compound, space group, case, functional, remark, result
Al3Sc (scandium trialuminide), "Pm-3m, no. 221", "interstitial boron atom, lowest-energy site, B coordinated by 4 Al and 2 Sc", r2SCAN, -, Bader charge of B -3.35 e; Bader volume of B 20.7 Å³
4H-silicon carbide, -, "defect pair of substitutional boron on the silicon site and substitutional boron on the silicon site, 4H polytype, charge 0, on the Si site with 4 C at 1.89 to 1.90 Å, atom: B with 3 C at 1.63 to 1.64 Å, part of the defect", r2SCAN, -, Bader charge of B (ground state) 1.78 e
h-boron nitride, "P63/mmc, no. 194", "substitutional carbon on the boron site, at the measured lattice, charge +1, atom: B with 3 N at 1.42 to 1.49 Å, 2.5 Å from the defect", r2SCAN, -, Bader charge of B (ground state) 2.22 e; change in the Bader charge of B (from the perfect crystal) 0.00 e
Cu, Fm-3m, "cleavage through a sheet of interstitial B in the (111) plane, 4.52 B per nm² or 1 per 4 primitive cells of the plane, neutral cell, cut between atomic planes 2.06 Å apart, with B in the crystal before cleaving", r2SCAN, -, Bader charge of B -0.23 e; shortest B-Cu distance 1.955 Å; expansion normal to the sheet 0.38 Å
wurtzite gallium(III) nitride, -, "defect pair of substitutional fluorine on the nitrogen site and substitutional boron on the gallium site, charge 0, atom: B with 1 F at 1.44 Å and 3 N at 1.61 Å, part of the defect", r2SCAN, -, Bader charge of B (ground state) 2.26 e
"bare CoSi2(111), ending in a Si-Co-Si trilayer", -, "B atom (in BCl2; bonded to 2 Cl, and to Co of the surface) of reacted BCl3 (split into BCl2 (on Co and Si) and Cl (on Co and Si)), coverage 0.91 per nm²", r2SCAN on r2SCAN+rVV10 geometries, other products may be lower, "Bader charge of B (ground state) 1.04 e; Bader charge of B (with the core hole, counting its charge) -0.10 e; adsorbate's gain of Bader electrons with the core hole (which overstates the charge transfer) 1.27"
wurtzite AlN, P63mc, "B on Al's site next to a vacancy of N, charge -1, atom: B with 2 N at 1.54 to 1.55 Å and 2 Al at 2.30 to 2.38 Å, part of the defect", r2SCAN, -, Bader charge of B (ground state) 0.72 e
pristine (001) facet of C54-type TiSi2, -, "B atom (bonded to 3 Cl, and to Si of the surface) of intact adsorbed BCl3, adsorbate coverage of 0.64 per nm²", r2SCAN on r2SCAN+rVV10 geometries, "the thin slab distorts; the surface is metastable, as it has a lower form", "Bader charge of B (ground state) 0.84 e; Bader charge of B (with the core hole, counting its charge) -0.14 e; adsorbate's gain of Bader electrons with the core hole (which overstates the charge transfer) 0.73"
Ge (germanium), "P63/mmc, no. 194", "B substituting for Ge at the I3-type (T2) stacking fault on the (0001) plane, q = -1", r2SCAN (VASP), -, Bader charge of B (on the site nearest the fault plane) -0.3 e; shortest B-Ge distance (on the site nearest the fault plane) 2.146 Å; displacement of B off its site (on the site nearest the fault plane) 0.01 Å; Bader charge of B (far from the fault) -0.3 e; shortest B-Ge distance (far from the fault) 2.147 Å; displacement of B off its site (far from the fault) 0.01 Å
hydroxylated (-111) surface of monoclinic HfO2 with 2.3 terminal and 2.3 bridging OH groups per nm², -, "B atom (bonded to 3 Cl, and to O of the surface) of intact adsorbed BCl3, adsorbate coverage of 0.76 per nm²", r2SCAN on r2SCAN+rVV10 geometries, a bond of the surface opens, "Bader charge of B (ground state) 2.12 e; Bader charge of B (with the core hole, counting its charge) 1.09 e; adsorbate's gain of Bader electrons with the core hole (which overstates the charge transfer) 0.48"
B substituted at the Ti position in non-crystalline TiN, -, average over sites, r2SCAN, a learned potential made the glass, Bader charge of B 1.92 e; Bader volume of B 3.2 Å³; magnetic moment of B 0.0 μB; distance from B to its nearest atom 1.48 Å
Au (gold), "Fm-3m, no. 225", B in an interstitial site at the intrinsic (111) stacking fault, r2SCAN (VASP), -, Bader charge of B (on the lowest site in the fault) 0.4 e; shortest B-Au distance (on the lowest site in the fault) 2.184 Å; Bader charge of B (far from the fault) 0.5 e; shortest B-Au distance (far from the fault) 2.173 Å; relaxation volume (far from the fault) 10.9 Å³
Ru(0001)-(2×2) with 0.25 ML of O in hcp sites, -, "B atom (in B2H5; bonded to 3 H and B, and to 2 Ru of the surface; one of 2 alike) of reacted B2H6 (split into B2H5 (on Ru) and H (on Ru)), adsorbate coverage of 0.99 per nm²", r2SCAN on r2SCAN+rVV10 geometries, other products may be lower, "Bader charge of B (ground state) 1.18 e; Bader charge of B (with the core hole, counting its charge) -0.44 e; adsorbate's gain of Bader electrons with the core hole (which overstates the charge transfer) 0.98"
bare non-crystalline InGaZnO4, -, "B atom (in BCl2; bonded to 2 Cl, and to O of the surface) of reacted BCl3 (split into BCl2 (on O and Zn) and Cl (on Ga)), adsorbate coverage of 0.86 per nm²", r2SCAN on r2SCAN+rVV10 geometries, "one small patch, and a learned potential made the glass; other products may be lower", "Bader charge of B (ground state) 2.15 e; Bader charge of B (with the core hole, counting its charge) 1.25 e; adsorbate's gain of Bader electrons with the core hole (which overstates the charge transfer) 0.57"
"Si(111), with one CH3 on each top Si atom", -, "B atom (in BF2; bonded to 2 F, and to C of the surface) of reacted BF3 (split into CH3BF2 (with CH3 from the slab, with no bond to the surface) and F (on Si)), coverage 0.87 per nm²", r2SCAN on r2SCAN+rVV10 geometries, "other products may be lower; less sure, as electrons probably drifted into a level that the hole pulls down", "Bader charge of B (with the core hole, counting its charge) 1.55 e; adsorbate's gain of Bader electrons with the core hole (which overstates the charge transfer) 1.21"
zinc blende gallium(III) arsenide, -, "defect pair of the arsenic vacancy and substitutional boron on the gallium site, charge +1, atom: B with 3 As at 2.05 to 2.06 Å, part of the defect", r2SCAN, the vacancy's electrons may be shared out unevenly, Bader charge of B (ground state) 0.18 e
Co, P63/mmc, "B migration by the interstitial mechanism, ferromagnetic, at the highest saddle for diffusion within the (001) plane, B next to 6 Co", RPBE, -, Bader charge of B -0.14 e; Bader volume of B 7.0 Å³; magnetic moment of B 0.12 μB; change in total magnetic moment from the perfect crystal -1.9 μB
interstitial B in amorphous Ti42C17N41, -, "geometry-optimized from the largest cavities, site average", r2SCAN, a learned potential made the glass, Bader charge of B (at the easiest hop's saddle) 1.64 e; Bader volume of B (at the easiest hop's saddle) 4.6 Å³; magnetic moment of B (at the easiest hop's saddle) 0.0 μB; distance from B to its nearest atom (at the easiest hop's saddle) 1.38 Å
pristine Al(111), -, "B atom (bonded to 3 Cl, and to Al of the surface) of intact adsorbed BCl3, adsorbate coverage of 0.91 per nm²", r2SCAN on r2SCAN+rVV10 geometries, -, "Bader charge of B (ground state) 0.86 e; Bader charge of B (with the core hole, counting its charge) -0.05 e; adsorbate's gain of Bader electrons with the core hole (which overstates the charge transfer) 0.64"
pristine Ir(111), -, "B atom (in BH; bonded to H, and to 3 Ir of the surface) of reacted BH3 (split into BH (on Ir) and 2 × H (on Ir)), adsorbate coverage of 0.98 per nm²", r2SCAN on r2SCAN+rVV10 geometries, other products may be lower, "Bader charge of B (ground state) 1.02 e; Bader charge of B (with the core hole, counting its charge) -0.33 e; adsorbate's gain of Bader electrons with the core hole (which overstates the charge transfer) 1.65"
W (tungsten), "Im-3m, no. 229", "interstitial boron atom, most favorable position, B 6-fold coordinated by W", r2SCAN, -, Bader charge of B -1.19 e; Bader volume of B 8.4 Å³
additional B atom in a-MoN, -, "in one cell, at the most stable site, with nearby atoms N 1.42, N 1.44, N 1.48, Mo 2.41, Mo 2.55, Mo 2.66 Å away", r2SCAN, a learned potential made the glass, Bader charge of B 2.17 e; rough partial volume of B 6.3 Å³; largest displacement of a host atom (one of N) 0.85 Å
Rh (rhodium metal), "Fm-3m, no. 225", B in an interstitial site at the intrinsic (111) stacking fault, r2SCAN, -, Bader charge of B (on the lowest site in the fault) 0.30 e; distance from B to its nearest atom (on the lowest site in the fault) 2.011 Å; Bader charge of B (far from the fault) 0.31 e; distance from B to its nearest atom (far from the fault) 2.028 Å; relaxation volume (far from the fault) 8.8 Å³
RuAl, Pm-3m, "B trapped at a vacancy of Al, B next to 8 Ru and 6 Al", r2SCAN, -, Bader charge of B -0.19 e; Bader volume of B 8.6 Å³